DFT results

Calculations on LuCdSn in F-43m with DFT (PBE) yield a N(E) within ~0.2 eV of E_F of 0.658 states/eV per atom and an average Fermi velocity of 6.098 10⁵ m/s.
With optB88-vdW, we obtain for InNbP₂I₂ in P2/m a N(E) within ~0.2 eV of E_F of 0.537 states/eV per atom.